r²SCAN with the gap of HSE06, with independent particles run on O6 Sn1 Sr1 Te1 (space group P312) finished: highest principal refractive index n_max (532 nm) = 1.83
Boltzmann equation in r²SCAN+U+rVV10 run on FeZrCl6 (space group P-31c) finished: mean phonon linewidth normalized by frequency (Γ/ω) at T = 300 K in r2SCAN+U with dispersion corrections = 8.5 %
phonons at Γ and the response to a field (r²SCAN) run on Cu2BeSiTe4 (space group I-42m) finished: low-frequency dielectric constant used as input to AMSET = 12.1, effective polar phonon energy = 40 meV
r2SCAN meta-GGA run on Co6 Fe5 Ge1 (space group Immm) finished: ħω_p (minimum over directions) = 4.58 eV, maximum directional plasma frequency ω_p,max = 5.49 eV, a-axis plasma energy ħω_p = 5.21 eV, plasma frequency along the b axis = 5.49 eV, c-axis plasma frequency = 4.58 eV, v_F (rms) = 6.64 10⁵ m/s
r²SCAN+rVV10 run on Se9 Ta2 (space group P-1) finished: theoretical band gap E_g = 0.68 eV
r2SCAN meta-GGA run on Ba2 Rh2 Sn1 (space group Immm) finished: volumetric mass density = 7.38 g/cm³, formation energy with respect to competing phases = 52 meV/atom, cohesive energy per atom = 4.09 eV/atom, density of states at the Fermi energy = 0.88 per eV per atom
HSE06 hybrid DFT run on Sn2SeS (space group Pmc21) finished: theoretical band gap E_g = 0.89 eV
HSE06 hybrid DFT run on icosahedral boron arsenide (B6As) finished: highest Γ-point phonon frequency without LO–TO splitting (HSE06) = 1045 cm-1, dS/dΩ of the strongest Raman line within 150–450 cm⁻¹ (HSE06) = 470.1 10⁻⁹ per cm and steradian, sum of HSE06 scattering efficiencies of all Raman peaks from 150 to 450 cm⁻¹ excluding longitudinal optical phonons = 491.8 10⁻⁹ per cm and steradian, area of the most intense Raman band in the 150–450 cm⁻¹ range as a percentage of the full-spectrum area (HSE06) = 35 %, position of the strongest Raman peak between 150 and 450 cm⁻¹ (HSE06) = 315 cm-1
HSEsol run on Cs1 Er1 Hg1 Se3 (space group Cmcm) finished: high-frequency dielectric constant ε_∞ = 5.50, lowest optical phonon frequency at Γ = 33 cm-1, max. Gamma-point phonon frequency (incl. LO/TO splitting) = 211 cm-1
r2SCAN meta-GGA run on In3 Na2 Zn1 (space group R-3m), (11-23) slab finished: surface energy per unit area = 0.45 J/m^2
r2SCAN meta-GGA run on As1 Se5 Tb5 (space group C2/m), (101) slab finished: surface energy per unit area = 0.61 J/m^2
r2SCAN meta-GGA run on Y4InN3 (space group Cmcm) finished: formation energy per atom = -1.59 eV/atom